{"compound": "film of GaSe(0001) [P63/mmc] on MgTiO3(0001)", "method": "r2SCAN+rVV10 with HSE06 band edges", "valence-band edge of GaSe above that of MgTiO3 [eV]": 1.57, "conduction-band edge of GaSe above that of MgTiO3 [eV]": -1.91}